We ran r²SCAN+rVV10 on the etch step (*O)2SiF2 + HF(g) + HF(g) → (*O)SiF3 + *OH + HF(g) (HF breaking the Si-O back bond, with a second HF as the proton's relay; once the site has reacted with 1 HF) on α-cristobalite SiO₂(101) with 4.9 ≡Si-OH per nm² (one OH per surface Si bearing it) (1.63 nm² cell) (remark: not checked against measurements) and found that its co-adsorption energy of both molecules before reaction (negative if bound) is -1.43 eV, its energy of reaction between the separated reactants and the separated products is -0.43 eV, its best-site net reaction energy including product desorption, relative to the separated reactants is -0.50 eV, its energy of reaction from the isolated reactants to the adsorbed products, without desorption is -0.96 eV and its product desorption energy is 0.53 eV.